DFT-r2SCAN run on PrNi [Cmcm], (010) surface finished: non-dissociative NH3 adsorption energy with the r2SCAN functional = -0.66 eV